First-principles data

## cubic Cl₆TaTlXe (space group F-43m)
r2SCAN+rVV10 results
enthalpy of formation: -1.39 eV per atom

## Ce3Fe2Al13 (space group P-4m2)
r2SCAN results
enthalpy of formation: -0.24 eV per atom

## orthorhombic BrOY (space group Pmmn)
r2SCAN+D3 results
enthalpy of formation: -3.18 eV per atom

## tetragonal Al₂CoO₇Sr₂ (space group P-42₁m)
r2SCAN results
enthalpy of formation: -2.70 eV per atom

## LiSnF3 (space group R3m)
r2SCAN+rVV10 results
enthalpy of formation: -2.73 eV per atom

## orthorhombic Ba₂O₇Pb₂Sr (space group Pca2₁)
r2SCAN results
enthalpy of formation: -2.10 eV per atom

## tetragonal Ru₂ScSi₂ (space group I4/mmm)
r2SCAN results
enthalpy of formation: -0.85 eV per atom

## UFe2Si2 (space group I4/mmm), no spin
r2SCAN results
enthalpy of formation: -0.35 eV per atom

## trigonal O₆Pa₂Sr (space group P-31m)
r2SCAN results
enthalpy of formation: -3.69 eV per atom

## orthorhombic Cu₂OsSi₃Ta₃ (space group Amm2)
PBE results
enthalpy of formation: -0.35 eV per atom

## tetragonal CsCu₃O₄ (space group P4/mmm)
r2SCAN results
enthalpy of formation: -0.91 eV per atom

## Sn (space group I41/a)
r2SCAN results
enthalpy of formation: 0.10 eV per atom
lab value: Sn (gray, Fd-3m): formation enthalpy = -0.5 kcal/mol, or -0.0217 eV/atom (298 K)

## Ba2Co2O5 (space group P21/c)
r2SCAN+U results
enthalpy of formation: -2.03 eV per atom

## Be10Al2C5N2 (space group P-3m1)
r2SCAN results
enthalpy of formation: -0.50 eV per atom

## tetragonal As₃Ba₂FMn₃ (space group P4/nmm)
r2SCAN+rVV10 results
enthalpy of formation: -1.55 eV per atom

## Li3Yb3BiSb2 (space group P-62m)
r2SCAN results
enthalpy of formation: -1.01 eV per atom

## hexagonal Al₅AuY₃ (space group P-62m)
r2SCAN results
enthalpy of formation: -0.65 eV per atom

## Cd2ReO4 (space group Imm2)
r2SCAN results
enthalpy of formation: -1.34 eV per atom

## rhombohedral Ba₂BiO₆U (space group R-3)
r2SCAN results
enthalpy of formation: -2.90 eV per atom

## monoclinic CdCl₃Cs₂I (space group P2₁/m)
r2SCAN+rVV10 results
enthalpy of formation: -1.81 eV per atom

## monoclinic F₂KLi (space group C2/c)
r2SCAN results
enthalpy of formation: -3.03 eV per atom

## hexagonal AgMg₅ (space group P6₃22)
r2SCAN results
enthalpy of formation: -0.05 eV per atom

## monoclinic Cl₅CrTl₃ (space group C2/c)
r2SCAN+U+rVV10 results
enthalpy of formation: -1.20 eV per atom

## cubic Ga₆Lu₄Pt₇ (space group Im-3m)
r2SCAN results
enthalpy of formation: -1.12 eV per atom